Formula	Case	Theory	Distance from W to its nearest bonded Cl neighbour [Å]	Largest bonded W–Cl distance [Å]	Tungsten–nickel bond distance to the surface [Å]	Vertical distance above the highest heavy atom of the adsorbate-free surface [Å]
bare NiAl(110)	W atom (bonded to 5 Cl, and to Ni of the surface) of intact adsorbed WCl5, coverage 1.08 per nm²	r2SCAN+rVV10	2.35	2.46	2.43	2.2